We ran DFT-r2SCAN on Ni8N (space group Fm-3m) (spins ferromagnetic) and found that its magnetic moment per atom is 0.38 μ_B/atom.